Simulation summary

Substitutional Ir on the Ti site in rutile (TiO2) (charge +2, spin 3/2, about D2h symmetry, nucleus: Ir with 6 O at 1.89 to 1.94 Å, part of the defect and with the most spin) was studied in PBEsol on HSE06 geometries (remark: transition-metal guests' couplings missed their lab check; much of the isotropic part may be the PAW potential's error; the PAW potential made test molecules' isotropic parts too large; the orbital term is left out, and may be large; the isotropic part lacks core polarization), where its ¹⁹³Ir isotropic hyperfine coupling constant A_iso equals -44.5 MHz.

An ordered monolayer of the amine C18H39N (R-NH2 → RNH2*, R = octadecyl) on clean Ti(0001) single-crystal surface (5.39 molecules per nm², 2 per cell) was studied in rev-vdW-DF2 (remark: this kind of calculation missed its lab check; r2SCAN+rVV10's magnetism here may be an artefact; such changes were mostly too negative; without spin, though the layer may be magnetic; its size may be too small, as electrons may leak into the layer), where its coating-induced work function change equals -2.87 eV.

Be migration by the vacancy mechanism in V2N [P-31m] (on V's site, paired with a vacancy of V, rich limits set by the pure elements or spontaneous vacancies, ignoring other compounds) was studied in DFT (r2SCAN) (remark: this method missed its lab check; a structure wasn't relaxed in its final electronic state; diffusion in real samples may be far faster), where its activation energy of diffusion with equilibrium vacancies, V-rich equals 4.90 eV and its activation energy of diffusion with equilibrium vacancies, N-rich equals 3.26 eV.

Within r²SCAN+rVV10, one Re atom on free-standing monolayer 1T-HfSe2 with two Se vacancies, one in each face and as close as they can be (at the transition state for passing through) (remark: the spin state depends on the k-mesh) is found to have a μ_Re (Hirshfeld) of 0.08 μ_B and a M_tot of 1 μ_B.